Computed values

formula & symmetry & case & functional & remark & result \\
\hline
Si(110) with a full monolayer of H, one bound to each top Si atom & - & surface Si atom (bonded to 3 Si, and to C of the adsorbate; 0.1 Å above the adsorbate-free surface's top heavy atom) beside reacted C2H4 (turned into C2H5 (with H from the slab, on Si)), adsorbate coverage of 0.80 per nm² & r2SCAN on r2SCAN+rVV10 geometries & other products may be lower & net Bader charge of the silicon atom in the ground state 0.76 e; Bader charge of Si with the core hole (hole charge included) -0.80 e \\
reaction 1/2 [IrCl3]2(g) + 3/2 H2(g) → Ir(s) + 3 HCl(g) & - & - & RPBE//rev-vdW-DF2 & this method missed its lab check, putting depositions too far uphill & reaction energy (electronic) -1.82 eV; Gibbs reaction energy at 200 °C, all gases at 1 bar each -2.52 eV; Gibbs reaction energy at 300 °C, all gases at 1 bar each -2.66 eV; Gibbs reaction energy at 400 °C, all gases at 1 bar each -2.80 eV \\
free-standing HfO$_2$ slab (parent phase: antipolar orthorhombic Pbca, orientation: (100), cation layers: 6) & - & indexed with a = 10.0 Å, b = 5.2 Å, c = 5.0 Å, coverage of 2 HF per 26 Å² on each surface & HSE06 on r2SCAN+rVV10 geometries & this method missed its lab check; sensitive to the arrangement of H; the k-mesh can miss a band edge & bulk-referenced ionization potential (average of the two surfaces) 8.96 eV \\
TiAl3 & I4/mmm & Co migration by the vacancy mechanism, on Al's site, paired with a vacancy of Al & RPBE on r2SCAN geometries & - & m_Co at the TS 1.29 μ_B \\
amorphous 5:1:3 indium-gallium-zinc oxide & - & O atom (bonded to 2 Ga and 2 Zn; 3.23 Å from the defect) at interstitial H (charge +1; as a hydroxyl; nearest metals Ga at 2.4 Å, Zn at 2.5 Å, Zn at 2.6 Å, Zn at 3.1 Å and Ga at 3.2 Å) & r2SCAN & such values missed their lab check; a learned potential made the glass; includes a lasting rearrangement of the glass & nuclear quadrupole coupling constant C_Q of ¹⁷O 3.39 MHz; EFG asymmetry parameter η 0.85 \\
Ge_2O≡Ge dangling bond near the Ge(001)/GeO$_2$ interface & - & 0.9 Å into the Ge from interface 1, total charge 0, reaction: Ge• + H2 → Ge-H + H & HISS & one path at one site in one model; the released atom ends up bonded, not free; not checked against measurements & forward energy barrier 1.30 eV \\
exchange reaction HfCl$_4$(g) + SiH$_2$Cl$_2$(g) → HfHCl$_3$(g) + SiHCl$_3$(g) & - & - & PBE0-D3(BJ)//ωB97X-D3(BJ) & not checked against measurements & enthalpy of reaction at 298 K 105.1 kJ mol⁻¹ \\
5-layer stack of WSe2 in AbA CaC AbA BcB CaC stacking & - & stacking notation starts at the bottom, capitals mark anions & HSE06 on r2SCAN+rVV10 geometries & not checked against measurements & calculated band gap E$_g$ 1.62 eV \\
clean (110)-oriented RuAl surface & - & Cl atom (bonded to W) of intact adsorbed WCl5, adsorbate coverage of 1.00 per nm² & r2SCAN on r2SCAN+rVV10 geometries & at best metastable, as a reacted form is lower; a charge-transfer final state, so the main line may lie higher; may include a change of magnetic state & Bader charge of Cl with the core hole (hole charge included) 0.03 e; Bader electrons gained by the adsorbate upon core-hole creation (overestimates the charge transfer) 0.94 \\
Al(N(CH3)2)Cl2 adsorbed on Al-terminated θ-CuAl2(001) & - & - & rev-vdW-DF2 & this method missed its lab check & adsorption energy (negative values indicate binding) -2.28 eV; E$_f$ [Al(s)/CH$_4$(g)/NH$_3$(g)/HCl(g)/H$_2$(g) references] -2.82 eV \\
5-layer stack of BN in Ab Bc Ca Bc Cb stacking & - & stacking notation starts at the bottom, capitals mark anions & rev-vdW-DF2 with spin-orbit coupling & not checked against measurements & E$_{VBM}$(K) − E$_{vac}$ (top side) -5.901 eV; layer-projected weight of the valence band maximum (VBM) on layer 1 from the bottom 100 %; layer-projected weight of the valence band maximum (VBM) on layer 2 from the bottom 0.00 %; layer-projected weight of the valence band maximum (VBM) on layer 3 from the bottom 0.00 %; layer-projected weight of the valence band maximum (VBM) on layer 4 from the bottom 0.00 %; layer-projected weight of the valence band maximum (VBM) on layer 5 from the bottom 0.00 % \\
gas-phase reaction e + Ir(OH)$_2$ → OH⁺ + Ir(OH) + 2e & - & - & B2GP-PLYP-D3(BJ)//ωB97X-D3(BJ) & not checked against measurements; a ground state's spin is unsure & thermodynamic threshold (T = 0 K) 16.84 eV \\
crystalline CdI$_2$ & - & layered structure, space group P-3m1, 1 formula unit per primitive cell & r2SCAN+rVV10//rev-vdW-DF2 & the same calculation in rev-vdW-DF2 missed its lab check on differences between like compounds; melting and decomposition are ignored & log10(p$_{vap}$/Pa) at 25 °C -12.8; log10(p$_{vap}$/Pa) at 300 °C -0.2; log10(p$_{vap}$/Pa) at 350 °C 0.9; log10(p$_{vap}$/Pa) at 400 °C 1.8; sublimation temperature at 1 Torr vapor pressure 694 K \\
amorphous 1:1:4 indium-gallium-zinc oxide & - & Ga atom (neighbours O at 1.80, 1.80, 1.82 and 1.92 Å; nearest metal Zn at 2.91 Å; 2.46 Å from the defect) at interstitial H (charge +1; as a hydroxyl; nearest metals Ga at 2.5 Å, Zn at 2.5 Å, Zn at 2.5 Å, Zn at 2.6 Å and Zn at 2.9 Å) & r2SCAN & such values missed their lab check; a learned potential made the glass & nuclear quadrupole coupling constant C_Q of ⁷¹Ga 12.9 MHz; EFG asymmetry parameter η 0.69 \\
polar Pca2_1 HfO$_2$(001) slab between the (111) faces of two rhodium electrodes shorted together & - & single-domain film of 8 cation layers, sharp interfaces, fcc Rh electrodes strained to the film lattice, P relative to cubic fluorite & PBEsol on r2SCAN+rVV10 geometries & the same calculation in r2SCAN+rVV10 missed its lab check; the electrode is strained by up to 5.8%; includes any change in the interface's bonding & ΔΦ$_B$ for electrons (P away from electrode − P toward electrode) -0.37 eV \\
dimolybdenum nitride & I4$_1$/amd & Mo lattice sites left vacant at random, 9% of Mo sites, equivalent to 6.2 per 100 total lattice sites, no thermal vibrations, isotropic average & PBEsol + Kubo-Greenwood & not checked against measurements; the perfect host distorts too; even the perfect host changes shape in PBEsol, so it may not keep this structure & ρ$_0$ 139 uOhm cm; ρ$_{res}$/c (c = defect concentration) 22 μΩ cm per % of sites \\
baddeleyite (zirconium oxide) & - & native O interstitial adjacent to a H interstitial ($\mathrm{O_{i}}$–$\mathrm{H_{i}}$), charge 0, spin 1/2, about C1 symmetry, nucleus: Zr with 8 O at 2.06 to 2.31 Å, 2.2 Å from the atom with the most spin & HSE06 & this charge is never the stable one; the isotropic part lacks core polarization & Zr-91 spin-dipolar hyperfine constant A$_{dip}$ (A∥ = A$_{iso}$ + 2A_dip) 0.79 MHz \\
the aqueous cleavage of the Si-N bond of SiF3-N(SiH3)2 (a cluster model of silicon nitride) by HF & - & 3 further explicit waters, etchant at 1 mol/L, associative path & ωB97M-V/SMD//B3LYP-D4 & this method missed its lab check; the change with temperature is unreliable; ωB97M-V's Si-N barriers are far below those from measured etch rates & ΔG‡ at 80 °C (maximum rise in G from the reactants or any prior minimum) 44.4 kJ mol⁻¹; log10 of the Eyring rate constant per bond (s⁻¹) at 80 °C and 1 M etchant 6.3 \\
amorphous InGaZnO4 with 6.9 OH per nm² & - & reaction O-H* + Hf(NMe2)4 → O-Hf(NMe2)3* + HNMe2 (Hf(NMe2)4 = tetrakis(dimethylamido)hafnium), 1.16 nm² cell, gas at 10 Pa & transition-state theory on r2SCAN+rVV10 & this method missed its lab check on sticking probabilities; a lower path may exist; a lower, reacted state exists; one patch of a glass that a learned potential made; the slab has a lower form & Arrhenius activation energy for reaction from the adsorbed state (250 °C) 0.77 eV; log10(ν / s⁻¹) of the reaction out of the adsorbed state at 250 °C 13.4; decadic logarithm of the rate coefficient in s⁻¹ for reaction out of the adsorbed state at 250 °C 6.0; log10(k$_{rev}$/s⁻¹) at 250 °C 5.7; log10 of the probability of reaction per gas-surface collision at 250 °C 0.0 \\
Cu native-oxide surrogate, Cu$_2$O(100) with 5.6 bridging OH per square nanometer & - & bis(cyclopentadienyl)dimethylhafnium adsorbed, A = 1.43 nm², P = 10 Pa & transition-state theory on HSE06-D3(BJ)//r2SCAN+rVV10 & not checked against measurements & log₁₀ of the equilibrium fractional surface coverage of the undissociated molecule at 250 °C, reactions excluded -3.7 \\
cyclo[C(CH$_2$CH$_3$)(SiI$_2$)CHCHCHCH] on Si-terminated IrSi(011) (axes b < a < c) & - & - & r2SCAN+rVV10//rev-vdW-DF2 & the same calculation in rev-vdW-DF2 missed its lab check & reaction energy of formation from gaseous CH$_4$, SiH$_4$, HI and H$_2$ 2.69 eV \\
BCl$_3$ on a clean germanium (100) surface, p(2×2) reconstruction with asymmetric (buckled) dimers & - & coverage 0.78 per nm², reacted: split into BCl2 (on Ge) and Cl (on Ge), 1 B-Cl bond opened & rev-vdW-DF2//r2SCAN+rVV10 & the same calculation in r2SCAN+rVV10 missed its lab check; other products may be lower & reactive chemisorption energy, gas-phase reference (negative = exothermic) -1.16 eV \\
FSG (SiOF) with 7 at.% F (modeled as Si$_{36}$F$_8$O$_{68}$) & - & one triplet O2 molecule, at rest in the lowest-energy site of one cell, centered 3.15 Å from the nearest atom of the pristine glass, shortest O–O contact 3.05 Å & r2SCAN+rVV10 & the glass is a bond-switching model; the search can miss sites where the gas takes an electron or reacts & highest harmonic vibrational wavenumber of the guest in the rigid glass 1630 cm⁻¹; 2nd highest harmonic frequency of the guest (host atoms fixed) 100 cm⁻¹; 3rd highest harmonic frequency of the guest (host atoms fixed) 70 cm⁻¹; harmonic wavenumber ν̃ of the 4th highest guest mode in a rigid glass matrix 60 cm⁻¹; harmonic wavenumber ν̃ of the 5th highest guest mode in a rigid glass matrix 50 cm⁻¹; harmonic wavenumber ν̃ of the 6th highest guest mode in a rigid glass matrix 40 cm⁻¹ \\
nitrided SiO2 on Si0.75Ge0.25(110) strained to Si & - & Si atom (bonded to 1 N at 1.81 Å, 2 Si at 2.32 to 2.44 Å and 1 Ge at 2.55 Å; 0.5 Å into the Si0.75Ge0.25 from the interface) in a stack & HSE06 & one small model of the interface & silicon partial atomic charge (IAO scheme, ground state) 0.43 e \\